First-principles data

* reaction intermediate for cleavage of the Ga–O bond in GaCl$_{2}$(H$_{2}$O)-OGa(OH)$_{2}$(H$_{2}$O) (Ga$_{2}$O$_{3}$ cluster model) by H$_{3}$PO$_{4}$ in aqueous solution, 3 further explicit waters, etchant at 1 mol/L, a path on which the metal first binds the new group; at this point: with the bond whole and a new group other than water on the metal: ωB97M-V/SMD//B3LYP-D4 (remark: a structure keeps a stray imaginary mode) Ga–O(leaving group) Wiberg bond index 0.52, intrinsic atomic orbital partial charge on the central gallium atom 1.08 e, net atomic charge of the leaving O from IAO population analysis -0.83 e
* transition state 2 along the aqueous HF pathway cleaving Ga-O in Ga(OH)$_{2}$(H$_{2}$O)-OSi(OH)$_{3}$, a cluster representing a silicate of Ga, 3 further explicit waters, etchant at 1 mol/L, a path on which the metal first binds the new group; at this point: H transfer: ωB97M-V/SMD//B3LYP-D4 Ga–O(leaving group) Wiberg bond index 0.45, intrinsic atomic orbital partial charge on the central gallium atom 1.36 e, net atomic charge of the leaving O from IAO population analysis -0.92 e